Computed values

Formula; Symmetry; Case; Functional; Remark; Result; experiment
Ga4Al4N7As; Cm; -; optB88-vdW; -; electronic DOS in a window of about ±0.4 eV centered on the Fermi energy 0.037 states/eV per atom; -
Ga2Al3PAs4; Imm2; (010) surface, 8.0 Å film; mBEEF; -; electron affinity χ 4.18 eV; -
tetragonal Cr₈V; I4/mmm, tetragonal; (100)-oriented surface, t_film = 12.7 Å; GGA-PBEsol; doubtful: a missing or small moment may come from starting with too little spin, or none; WF 4.34 eV; -
monoclinic Sn₄Cu₃Ag₉; Pm, monoclinic; point defect Ge_Sn (site 4 of 4), site fraction 1/8; r²SCAN; -; electronic DOS in a window of about ±0.4 eV centered on the Fermi energy 0.278 states/eV per atom; -
cubic ZnCoRhTi; F4̄3m, cubic; (110)-oriented surface, t_film = 8.3 Å; r²SCAN; -; electronic DOS in a window of about ±0.2 eV centered on the Fermi energy 0.591 states/eV per atom; -
MgGaAlO4; Imma; -; evGW0@r2SCAN; -; calculated energy band gap 6.75 eV; -
tetragonal SnNi₂LaP; P4/nmm, tetragonal; (100)-oriented surface, t_film = 6.4 Å; HSE; doubtful: it includes the strain energy of another functional's geometry; surface energy per unit area 1.09 J/m2; -
cubic InAu₂Dy; Fm3̄m, cubic; (110)-oriented surface, t_film = 4.9 Å; HSE; -; "spin polarization near EF 12.92 %; maximum atom-resolved spin moment 5.043 μ_B"; -
monoclinic Sr₄TeSeH₄; P2/m, monoclinic; -; r²SCAN; -; alloy formation enthalpy from the I4/mmm parent compounds Sr₂TeH₂ and Sr₂SeH₂ 10.98 meV atom⁻¹; -
triclinic SnAg₂GeSi₂P₆; P1, triclinic; -; HSE; -; average volume per atom 21.0 Å3/atom; -
U2IrC2; I4/mmm; -; GGA-PBEsol; -; "a 3.438 angstrom; c 12.29 angstrom"; a = 3.478 Å (filled MoSi2 type)
Y2Sc3GaN6; C2/m; -; r²SCAN; -; "a 14.22 angstrom; unit-cell edge length b 3.267 angstrom; c 6.515 angstrom; conventional-cell β 103.6 deg"; -